Computed values

Task: estimate the GGA-PBEsol result for Sn-substituted perovskite SrZrO3 (6 Sn on Zr sites per 8 formula units) (one special quasirandom structure, stress-free) (remark: not checked against measurements).
Answer: ΔE vs. 0.25 SrZrO3 (perovskite) + 0.75 SrSnO3 (perovskite) -32.3 meV per formula unit